Computed values

With PBE0-D3(BJ)/SMD//B3LYP-D4, we obtain for H₃O⁺-assisted hydrolysis of Si(OH)₃–OSi(OH)₃ (a cluster mimicking SiO₂) at the Si–O bond in water (1 M etchant, 6 more waters treated explicitly, associative channel) (remark: this method missed its lab check; the change with temperature is unreliable; a lower path may exist; probably too high, as the hydronium must stay beside the bond) a log₁₀(k_TST/s⁻¹) per bond (80 °C, [etchant] = 1 M) of -0.3 and a log₁₀(k_TST/s⁻¹) per bond (160 °C, [etchant] = 1 M) of 0.2.

With r2SCAN-D4/SMD//B3LYP-D4, we obtain for aqueous HF₂⁻ attack on the Si-H bond of Si(SiH₃)F₂-H, a cluster model of silicon, in the presence of NH₄⁺ (reactants plus 3 explicit H2O, preformed etchant complex conc. 1 M, associative mechanism) (remark: this method missed its lab check; the change with temperature is unreliable) a log10 of the reaction rate per bond in 1/s from the Eyring equation at 80 °C with the preassociated etchant complex at 1 M of 7.1.

With PBE0-D3(BJ)/SMD//B3LYP-D4, we obtain for aqueous Si–C bond cleavage in the low-k SiCOH model cluster Si(OSiH₃)₂(OH)–CH₃ by H2O with the assistance of ethylenediamine (1 M etchant, 3 more waters treated explicitly, associative channel) (remark: this method missed its lab check; the change with temperature is unreliable) a log₁₀(k_TST/s⁻¹) per bond (80 °C, [etchant] = 1 M) of -11.2.

Calculations on the wet-etch step in which aqueous OH⁻ breaks the Al-P bond of the AlP cluster model AlCl₂(H₂O)-PH₂ (3 extra explicit H2O, [etchant] = 1 M, hydrolysis pathway) with r2SCAN-D4/SMD//B3LYP-D4 (remark: this method missed its lab check; the change with temperature is unreliable; a lower path may exist; the metal has fewer neighbors than in many solids, so may react far more easily than its film; the metal may hold too few waters; ωB97M-V's barriers on metals are below measured ones) yield a log₁₀(k_TST/s⁻¹) per bond (80 °C, [etchant] = 1 M) of 6.2.

Calculations on the aqueous oxidation of the Si-H bond of SiH2(CH3)-H (a cluster model of hydrogen-rich SiC or SiCO) by HO2⁻ (3 extra explicit H2O, [etchant] = 1 M, multistep oxidation pathway) with DLPNO-CCSD(T)/CBS//B3LYP-D4 plus ωB97M-V/SMD solvation (remark: this method missed its lab check; the change with temperature is unreliable) yield a log₁₀(k_TST/s⁻¹) per bond (80 °C, [etchant] = 1 M) of 0.6.

With ωB97M-V/C-PCM//B3LYP-D4, we obtain for the aqueous cleavage of the Mo-O bond of MoO2(OH)-OMoO2OH (a cluster model of MoO3) by F⁻ (no further explicit waters, etchant at 1 mol/L, a path on which the metal first binds the new group) (remark: this method missed its lab check; the change with temperature is unreliable; the vibrations don't confirm a saddle; the metal has fewer neighbors than in many solids, so may react far more easily than its film; the metal may hold too few waters; with so few waters the barrier may be far off; ωB97M-V's barriers on metals are below measured ones; forms with a further bridge, which can be much lower, were left out) a log₁₀(k_TST/s⁻¹) per bond (80 °C, [etchant] = 1 M) of 9.2.

With PBE0-D3(BJ)/SMD//B3LYP-D4, we obtain for Si–Si bond rupture on H₂O attack in aqueous medium (silicon represented by the cluster Si(SiH₃)F₂–SiH₃) (+6 explicit H2O, pure H2O, associative) (remark: this method missed its lab check; the change with temperature is unreliable) a base-10 logarithm of the per-bond Eyring rate (s⁻¹) in neat water at 80 °C of 2.2 and a base-10 logarithm of the per-bond Eyring rate (s⁻¹) in neat water at 160 °C of 2.5.

Calculations on the aqueous cleavage of the Si-Si bond of SiF3-SiH(SiH3)2 (a cluster model of silicon) by HF (3 further explicit waters, etchant at 1 mol/L, associative path) with LC-ωPBE-D3(BJ)/SMD//B3LYP-D4 (remark: this method missed its lab check; the change with temperature is unreliable; B3LYP-D4 and ωB97M-V disagree, so the saddle may be misplaced; a lower path may exist) yield a log₁₀(k_TST/s⁻¹) per bond (80 °C, [etchant] = 1 M) of -4.2.

Calculations on the aqueous cleavage of the Si-N bond of Si(NHSiH3)3-NH2 (a cluster model of silicon nitride) by water (helped by HF) (3 further explicit waters, etchant at 1 mol/L, associative path) with r2SCAN-D4/SMD//B3LYP-D4 (remark: this method missed its lab check; the change with temperature is unreliable; another of the molecules may react from a side branch more easily; ωB97M-V's Si-N barriers are far below those from measured etch rates) yield a log₁₀(k_TST/s⁻¹) per bond (80 °C, [etchant] = 1 M) of 5.6.

Calculations on the wet-etch scission of the Si-N bond in the silicon oxynitride cluster Si(OSiH₃)₂(NH₂)-NHSiH₃ by 2 × HF (reactants plus 3 explicit H2O, preformed etchant complex conc. 1 M, associative mechanism) with ωB97M-V/C-PCM//B3LYP-D4 (remark: this method missed its lab check; the change with temperature is unreliable; probably overstates the barrier, as another protonated group would leave first; rough, as its top isn't a saddle; ωB97M-V's Si-N barriers are far below those from measured etch rates) yield a log10 of the reaction rate per bond in 1/s from the Eyring equation at 80 °C with the preassociated etchant complex at 1 M of 9.3.

Calculations on the oxidative reaction of H₂O₂ with the Si–H bond of the silicon model cluster SiH(SiH₃)F–H in aqueous medium (3 extra explicit H2O, [etchant] = 1 M, multistep oxidation pathway) with DLPNO-CCSD(T)/CBS//B3LYP-D4 plus ωB97M-V/SMD solvation (remark: this method missed its lab check; the change with temperature is unreliable) yield a log₁₀(k_TST/s⁻¹) per bond (80 °C, [etchant] = 1 M) of -5.1.

Calculations on the rupture of the Si–N linkage of Si(NH₂)F₂-N(SiH₃)₂, a molecular model of silicon nitride, by F⁻ together with NH₄⁺ in aqueous medium (reactants plus 3 explicit H2O, preformed etchant complex conc. 1 M, associative mechanism) with PBE0-D3(BJ)/SMD//B3LYP-D4 (remark: this method missed its lab check; the change with temperature is unreliable; probably overstates the barrier, as another protonated group would leave first; counts from a minimum that may not be reached; ωB97M-V's Si-N barriers are far below those from measured etch rates) yield a log10 of the reaction rate per bond in 1/s from the Eyring equation at 80 °C with the preassociated etchant complex at 1 M of 6.2.